Computed values

Compound & Symmetry & System & Method & Remark & Result \\
\hline
indium(II) telluride & R3m & 2D form, 2 layers & vdW-DF & - & cleaving energy 0.2 J/m^2 \\
ZrPtSe$_4$ & P2/m & 2D form, 2 layers & LDA & doubtful: the cells may differ in a second way, such as a distortion that only some of them made, so their differences needn't come from the stated change & calculated band gap 0.5 eV \\
WSSe & P-3m1 & sheet, 3 layers & HSE06@PBE & doubtful & EA 4.0 eV \\
corundum-type dititanium trioxide & R$\bar{3}$c & (10$\bar{1}$1) surface, 6.3 Å film & PBEsol & - & surface energy 1.8 J/m^2 \\